compound; space group; case; functional; remark; result; observed
ZrHfO4; P21212; -; r2SCAN; doubtful; directionally averaged hole effective mass (harmonic mean) 2.579 m0; -
ThCo2Ge2; #129; ferromagnetic order; PBEsol; -; "N(E) within ~0.2 eV of E_F 0.895 states/eV per atom; spin polarisation in the vicinity of the Fermi level 8.08 %"; -
La2SSe2; #187; biaxially strained by +2.4% in the (10-10) plane; r2SCAN; -; "elastic strain energy 7.978 meV atom⁻¹; ⟨σ_∥⟩ (tension positive) 1.483 GPa"; -
CoFe4; #69; -; PBEsol; -; "ρ 8.588 g cm⁻³; mean nearest-neighbor separation 2.415 Å; cell parameter a 2.784 Å; lattice constant b 3.961 Å; unit-cell edge length c 19.80 Å; average of the 8 shortest interatomic distances from the Co site 2.416 Å"; -
Mg3Y2Sb4; #215; -; MACE-MPA-0 (machine-learned potential); -; lowest zone-center optical phonon frequency (negative if imaginary) 31.78 cm⁻¹; -
ZrIn3N4; #221; -; MACE-MPA-0 (machine-learned potential); -; "G_Hill 69.63 GPa; Hill-averaged Young's modulus 182.2 GPa; elastic stiffness constant C11 235.4 GPa; elastic stiffness constant C12 119.8 GPa; elastic stiffness constant C44 78.85 GPa; Poisson's ratio (Hill) 0.308"; -
RuCoAl2; #123; -; LDA; without LO-TO splitting; top zone-centre optical mode 394 cm⁻¹; -
CaAuAs; #194; under biaxial strain of +2% in the (10-10) plane, other dimensions fixed; PET-OMat-S (machine-learned potential); without LO-TO splitting; top zone-centre optical mode 190 cm⁻¹; -
Ta2NbAl9; #69; +1.6% strain along the [001] axis, no transverse cell relaxation; PBEsol; -; calculated band gap 0.0 eV; -
ReWSe2Te2; P-6m2; -; rev-vdW-DF2; -; N(E) within ~0.2 eV of E_F 0.435 states/eV per atom; -
SrZrO3; Imma; -; PBEsol; doubtful: it includes the strain energy of another functional's geometry; ΔH_f -3.4 eV atom⁻¹; SrZrO3 (Pnma): formation enthalpy -422.6 kcal/mol (298 K)
NaBaSnBiO6; #216; -; PBEsol; -; "ρ 6.797 g cm⁻³; mean nearest-neighbor separation 2.232 Å; cell parameter a 8.295 Å; average of the 6 shortest interatomic distances from the Sn site 2.052 Å"; -